When a neutral missing Pd atom (VPd) (site 4 of 5) in ZnPd₁₄Nb (space group No. 123) (relative to the pure elements, supercell of 32 atoms) is calculated with PBEsol, the formation energy E_f is 1.46 eV.
We ran r2SCAN on a neutral missing Co atom (VCo) in NiCo₂Rb₂S₄ (space group No. 69) (relative to the pure elements, supercell of 36 atoms) and found that its formation energy E_f is 1.19 eV.
When a neutral As-on-In antisite (AsIn) (next to 1 As and 3 Sb) in Al₅In₂As₆Sb (space group No. 8) (relative to the pure elements, supercell of 42 atoms) is calculated with r2SCAN+rVV10 (remark: doubtful: it includes the strain energy of another functional's geometry), the formation energy E_f is 0.78 eV.
When a neutral Hg-on-In antisite (HgIn) (site 1 of 3) in HgIn₄Se₃ (space group No. 31) (relative to the pure elements, supercell of 32 atoms) is calculated with PBEsol, the formation energy E_f is 0.61 eV.
When a neutral missing Co atom (VCo) in Co₂WTi₃ (space group No. 123) (relative to the pure elements, supercell of 24 atoms) is calculated with r2SCAN, the formation energy E_f is 1.67 eV.
We ran r2SCAN on a neutral Ni vacancy in CeNiB4 (space group I4/mmm) (24-atom cell, from the pure elements) and found that its formation energy E_f is 2.41 eV.
We ran vdW-DF3-opt1 on a neutral missing Ru atom (VRu) (site 1 of 3) in Ga₄CoRu₃La₂ (space group No. 115) (relative to the pure elements, supercell of 30 atoms) (remark: doubtful: it includes the strain energy of another functional's geometry) and found that its formation energy E_f is 0.28 eV.
We ran LDA on a neutral missing Ca atom (VCa) in CuLaCaSe₂Te (space group No. 63) (relative to the pure elements, supercell of 36 atoms) (remark: doubtful: it includes the strain energy of another functional's geometry) and found that its formation energy E_f is 4.73 eV.